Calculated properties

| compound | space group | system | functional | remark | result |
|---|---|---|---|---|---|
| zinc-blende SiGe | F-43m | Hf migration by the interstitial mechanism, an ordered alloy, path: the lowest for long-range travel, charge +1 | r2SCAN | a change of spin could lower the barrier; not checked against measurements | migration barrier 2.14 eV; migration volume (positive if pressure raises the barrier) 11.9 Å³; slope of the migration barrier with tensile biaxial strain in the (001) plane -81 meV/%; slope of the migration barrier with tensile strain under uniaxial stress along [110] (minimum over orientations) -66 meV/%; slope of the migration barrier with tensile strain under uniaxial stress along [110] (maximum over orientations) -12 meV/% |
| Hf | P6₃/mmc, No. 194 | vacancy-mediated Ru diffusion, on Hf's site, paired with a vacancy of Hf | r2SCAN | not checked against measurements | migration barrier (within the (001) plane) 0.86 eV; upper bound on the migration barrier (in all three dimensions) 0.93 eV; top of the highest hop in which the guest moves (above the lowest guest-vacancy pair) 0.86 eV; solute-vacancy binding energy (positive if they attract) 0.17 eV |
| Mo₂N | I4₁/amd, No. 141 | diffusion of interstitial Mn | optB86b-vdW on r2SCAN geometries | not checked against measurements; the host's order may not be its lowest; the perfect host can distort, which makes this less sure; a lower, rearranged form of the interstitial may be missing; a lower path may be missing | migration barrier (in all three dimensions) 0.51 eV; solution energy at the highest saddle (against bulk Mn) 4.28 eV |
| the Cu vacancy on Al/Cu-terminated C2/m CuAl(001) | - | ideal cut, lowest-energy termination, cell with β = 125° | PBEsol | the same calculation in r2SCAN missed its lab check on pure metals' adatoms; a lower path may exist | migration barrier (across [0-10]) 1.87 eV; activation energy of diffusion, formation plus migration (across [0-10], stoichiometric crystal at 300 °C) 2.03 eV |
| monoclinic ZrO₂ | P2₁/c, No. 14 | diffusion of interstitial Ti, path: the lowest for long-range travel along one line, charge +2 | PBEsol | a change of spin could lower the barrier; not checked against measurements | migration barrier 2.58 eV; migration volume (positive if pressure raises the barrier) 11.4 Å³; slope of the migration barrier with tensile biaxial strain in the (001) plane -92 meV/%; slope of the migration barrier with tensile strain under uniaxial stress along [100] -87 meV/% |
| RuAl | Pm3̄m, No. 221 | vacancy-mediated Ag diffusion, on Ru's site, paired with a vacancy of Ru | r2SCAN | not checked against measurements; an upper bound; activation energies built on it missed their lab check | migration barrier (in all three dimensions) 2.35 eV; top of the highest hop in which the guest moves (above the lowest guest-vacancy pair) 1.66 eV |
| Ag | Fm-3m | H migration by the interstitial mechanism, path: the lowest for long-range travel | PBEsol | - | migration barrier 0.24 eV |
| TiN | Fm3̄m, No. 225 | vacancy-mediated Ag diffusion, on Ti's site, paired with a vacancy of Ti | optB86b-vdW on r2SCAN geometries | not checked against measurements; activation energies built on it missed their lab check | migration barrier (in all three dimensions) 3.35 eV; top of the highest hop in which the guest moves (above the lowest guest-vacancy pair) 0.54 eV |
| ZrB₂ | P6/mmm, No. 191 | diffusion of interstitial Co | r2SCAN | not checked against measurements | migration barrier (within the (001) plane) 1.58 eV; migration barrier (in all three dimensions) 1.81 eV; energy of the true interstitial above the lowest form, where it takes a host atom's site 0.89 eV; migration barrier as a true interstitial, never resting on a host atom's site 0.69 eV |
| ordered Hf₀.₅Zr₀.₅O₂ | Pc, No. 7 | diffusion of interstitial In, an ordered alloy, path: the lowest for long-range travel along one line, charge +1 | PBEsol | not checked against measurements | migration barrier 1.41 eV |
| HfO₂ | Pca2₁, No. 29 | diffusion of interstitial In, path: the lowest for long-range travel along one line, charge +3 | PBEsol | depends on the cell's size; not checked against measurements | migration barrier 2.25 eV; migration volume (positive if pressure raises the barrier) 2.1 Å³; slope of the migration barrier with tensile biaxial strain in the (001) plane -47 meV/%; slope of the migration barrier with tensile strain under uniaxial stress along [100] -59 meV/% |
| diffusion of the Si vacancy in bulk B20 CoSi | - | - | PBEsol | the same calculation in r2SCAN missed its lab check; not relaxed in its magnetic state | migration barrier 1.03 eV |
| diffusion of the interstitial H along the Σ9 (221)[1-10] symmetric tilt grain boundary in CsCl-type NiAl | - | - | r2SCAN | not checked against measurements | migration barrier (along [1-10]) 0.40 eV; migration barrier (along [11-4]) 0.71 eV; migration barrier in the easiest direction minus the bulk's -0.15 eV; migration barrier in the easiest direction minus the bulk's, plus the segregation energy -0.72 eV |
| c-Si | - | diffusion of interstitial Ca, path: the lowest for long-range travel, charge +2 | r2SCAN | - | migration barrier 1.61 eV |
| TiAl₃ | I4/mmm, No. 139 | vacancy-mediated Mg diffusion, on Al's site, paired with a vacancy of Al | RPBE on r2SCAN geometries | not checked against measurements; an upper bound; activation energies built on it missed their lab check | migration barrier (within the (001) plane) 1.18 eV; upper bound on the migration barrier (in all three dimensions) 1.61 eV; top of the highest hop in which the guest moves (above the lowest guest-vacancy pair) 0.91 eV |
| NbC | Fm3̄m, No. 225 | vacancy-mediated Al diffusion, on Nb's site, paired with a vacancy of Nb | optB86b-vdW on r2SCAN geometries | not checked against measurements; activation energies built on it missed their lab check | migration barrier (in all three dimensions) 4.71 eV; top of the highest hop in which the guest moves (above the lowest guest-vacancy pair) 2.06 eV |
| rock-salt ZrN | Fm3̄m, No. 225 | diffusion of interstitial He, path: the lowest for long-range travel | PBEsol | not checked against measurements | migration barrier 1.05 eV; migration volume (positive if pressure raises the barrier) 2.5 Å³; slope of the migration barrier with tensile biaxial strain in the (001) plane (minimum over orientations) -210 meV/%; slope of the migration barrier with tensile biaxial strain in the (001) plane (maximum over orientations) 5 meV/%; slope of the migration barrier with tensile strain under uniaxial stress along [100] (minimum over orientations) -88 meV/%; slope of the migration barrier with tensile strain under uniaxial stress along [100] (maximum over orientations) 92 meV/% |
| wurtzite GaN | P6₃mc, No. 186 | diffusion of interstitial Cr, path: the lowest for long-range travel within one plane, charge +3 | r2SCAN | not checked against measurements | migration barrier 2.23 eV; migration volume (positive if pressure raises the barrier) 6.0 Å³ |
| diffusion of the Si vacancy along the coincidence interface of Pnma NiSi(010) with Ta-terminated WC-type TaN(0001) | - | matched at 5:19 surface cells, rotated by 7.4°, TaN strained by 3.5% and -3% | r2SCAN | this method missed its lab check; an idealized interface | migration barrier (along [100]) 1.37 eV; migration barrier (along [00-1]) 1.37 eV; migration barrier in the easiest direction minus the bulk's 0.41 eV; migration barrier in the easiest direction minus the bulk's, plus the segregation energy -0.55 eV |
| PtAl | P2₁3, No. 198 | V_Pt-V_Al divacancy | PBEsol | the same calculation in r2SCAN missed its lab check on diffusion in compounds; a lower path may exist | migration barrier 1.15 eV; activation energy of diffusion, formation plus migration (stoichiometric crystal at 300 °C) 4.23 eV |
| WSi₂ | I4/mmm, No. 139 | vacancy-mediated La diffusion, on Si's site, paired with a vacancy of Si | r2SCAN | not checked against measurements; an upper bound; activation energies built on it missed their lab check | migration barrier (within the (001) plane) 2.15 eV; upper bound on the migration barrier (in all three dimensions) 3.29 eV |
| diffusion of the Si self-interstitial along the (114)[1-10] symmetric tilt grain boundary in C11b MoSi2 | - | - | PBEsol | not checked against measurements | migration barrier (along [1-10]) 0.28 eV; migration barrier (along [22-1]) 1.55 eV; migration barrier in the easiest direction minus the bulk's -0.13 eV; migration barrier in the easiest direction minus the bulk's, plus the segregation energy -3.93 eV |
| diffusion of the Al vacancy along the coincidence interface of Al3Sc(111) with Ru(0001) | - | matched at 3:13 surface cells, rotated by 16.1°, Ru strained by 2.7% and 2.7% | RPBE | the same calculation in r2SCAN missed its lab check; an idealized interface | migration barrier (along [10-1]) 0.63 eV; migration barrier (along [-12-1]) 0.63 eV; migration barrier in the easiest direction minus the bulk's -0.28 eV; migration barrier in the easiest direction minus the bulk's, plus the segregation energy -0.32 eV |
| diamond (C) | - | diffusion of interstitial Ti, path: the lowest for long-range travel, charge 0 | PBEsol | - | migration barrier 1.53 eV |
| c-BN | - | diffusion of interstitial Ti, path: the lowest for long-range travel, charge +2 | HSE06 | not checked against measurements | migration barrier 1.10 eV |
| Ti₂AlC | P6₃/mmc, No. 194 | vacancy-mediated Mo diffusion, on Al's site, paired with a vacancy of Al | optB86b-vdW on r2SCAN geometries | not checked against measurements; an upper bound; activation energies built on it missed their lab check | migration barrier (within the (001) plane) 0.82 eV; top of the highest hop in which the guest moves (above the lowest guest-vacancy pair) 0.59 eV |
| Ta | Im3̄m, No. 229 | Ta-vacancy-assisted migration of Ta-site Au, path: the lowest for long-range travel | r2SCAN | - | migration barrier 1.42 eV |
| 4H-SiC | P6₃mc, No. 186 | Si-vacancy-assisted migration of Si-site As, path: the lowest for long-range travel, charge +1 | r2SCAN | a change of spin could lower the barrier; not checked against measurements | migration barrier 5.65 eV |
| β-Ga₂O₃ | C2/m, No. 12 | diffusion of interstitial He, path: the lowest for long-range travel along one line, charge 0 | PBEsol | not checked against measurements | migration barrier 0.56 eV; migration volume (positive if pressure raises the barrier) 2.2 Å³; slope of the migration barrier with tensile biaxial strain in the (001) plane -39 meV/%; slope of the migration barrier with tensile strain under uniaxial stress along [100] -17 meV/% |
| W | Im3̄m, No. 229 | Va_W migration, path: a nearest-neighbour hop | r2SCAN | a loosely converged saddle | migration barrier 1.94 eV |
| diffusion of the Si vacancy along the coincidence interface of tetragonal MoSi2(110) with TiN(001) | - | matched at 6:12 surface cells, rotated by 1.7°, TiN strained by 2.7% and -3.8% | PBEsol | the same calculation in r2SCAN missed its lab check; an idealized interface | migration barrier (along [-111]) 0.83 eV; migration barrier (in the plane, perpendicular to [-111]) 0.83 eV; migration barrier in the easiest direction minus the bulk's 0.24 eV; migration barrier in the easiest direction minus the bulk's, plus the segregation energy -1.70 eV |
| beta-Si3N4 | P63/m | Cr migration by the interstitial mechanism, path: the lowest for long-range travel along one line, charge +2 | HSE06 | not checked against measurements | migration barrier 0.36 eV; migration volume (positive if pressure raises the barrier) 0.5 Å³ |